{"formula": "the gas-phase dissociative electron attachment e⁻ + CoCp(CO)(CNMe) → CoCp(CNMe)⁻ + CO", "case": "CNMe: methyl isocyanide", "xc": "ωB97M-V//ωB97X-D3(BJ)", "remark": "not checked against measurements; the double hybrid and the other functionals disagree; spin-contaminated", "thermodynamic threshold energy at 0 K [eV]": 0.60}